Simulation summary

* HfTaSi2 (R-3m), +1% uniaxial strain along [11-20]: DFT (PBE) calculated Eg 0.00 eV
* TaNb3Sb4 (Pmm2): MACE-MPA-0+D3(BJ) (machine-learned potential) minimum optical phonon frequency ω_min at the Γ point (imaginary modes negative) 60.19 cm^-1